First-principles data

Ge3Si7 (R3m), at 3 GPa by DFT (PBE) → theoretical energy band gap 0.30 eV; vs experiment: Si0.70Ge0.30 (alloy, amorphous): optical gap = 1.5 eV (film, hydrogenated (a-Si1-xGex:H))
AlB$_2$PAs$_2$ (P3m1) by hybrid DFT (HSE06) → theoretical energy band gap 1.42 eV
BiNaF2Cl2 (P4mm) by WC → theoretical energy band gap 2.58 eV
PtNiCu$_6$ (P4/mmm), biaxially strained by +4.5% in the (001) plane, cell otherwise fixed by DFT (PBE) → theoretical energy band gap 0.00 eV
In$_2$CTe (R3m), +1% (0001) biaxial strain by DFT (PBEsol) → theoretical energy band gap 0.00 eV
CdZnO2 (P3m1), +1.5% shear strain between [0001] and [1-100] by PBE0 → theoretical energy band gap 1.96 eV
NbN (P-62m) by DFT (PBEsol) → theoretical energy band gap 0.00 eV; vs experiment: NbN (δ, cubic, Fm-3m): band gap = 0 eV (a metal, no gap)
Sc2PbZrO6 (Pmn21) by RPBE → theoretical energy band gap 3.13 eV
trirutile Li$_2$TiF$_6$, biaxially strained by -4.5% in the (001) plane, cell otherwise fixed by hybrid DFT (HSE06) → theoretical energy band gap 6.70 eV
Pb$_8$C$_7$Ge (P3m1), at 6 GPa by DFT (PBE) → theoretical energy band gap 0.00 eV
ScGaN$_2$ (P3m1), +1.5% (11-20) biaxial strain by DFT (LDA) → theoretical energy band gap 2.20 eV
ZrSSe, freestanding sheet, same cell size and shape as TiSSe by DFT (PBEsol) → theoretical energy band gap 0.00 eV
KLi$_6$BiO$_6$ (R-3m) by revPBE+D3(BJ) → theoretical energy band gap 1.63 eV
SnBrI, sheet, on the lattice of PbBrI by DFT (PBE) → theoretical energy band gap 2.10 eV
jadeite (NaAlSi$_2$O$_6$) (C2/c), +1.5% (001) biaxial strain by mBJ → theoretical energy band gap 7.58 eV
GeSi2 (Imm2), +0.8% biaxial strain in the (001) plane by HSE06@PBE → theoretical energy band gap 0.93 eV
wurtzite SiGe (P63mc), at 2 GPa by GFN1-xTB (tight binding) → theoretical energy band gap 0.42 eV; vs experiment: Si0.5Ge0.5 (alloy, amorphous): optical gap = 1.45 eV (film, hydrogenated a-Si,Ge:H, about 50 at.% Ge, glow discharge, Tauc plot)
AgAsO3 (R3m) by DFT (LDA) (remark: doubtful: it relaxed to a cell whose proportions differ from the given one's by over 8%) → theoretical energy band gap 0.00 eV
Sn3SSeTe (P3m1), in the unit cell of Pb3SSeTe by HSE06@PBE → theoretical energy band gap 0.26 eV
Hf$_2$Nb$_2$VC$_5$ (R3m) by LAK → theoretical energy band gap 0.00 eV
KInClBr (P4mm) by GW (G0W0@PBE) → theoretical energy band gap 4.01 eV
Co$_2$ZrSi$_2$ (I4/mmm), -1.5% axial strain in the [110] direction by DFT (LDA) → theoretical energy band gap 0.00 eV
Mg$_3$Sb$_2$ (Pn-3m) by DFT (LDA) (remark: doubtful: the gap is so narrow that the bands may be crossed or inverted) → theoretical energy band gap 0.03 eV; vs experiment: Mg3Sb2 (hexagonal, P-3m1): band gap = 0.82 eV
Sr$_2$SnPbO$_6$ (I4/m) by DFT (PBEsol) (remark: doubtful) → theoretical energy band gap 0.93 eV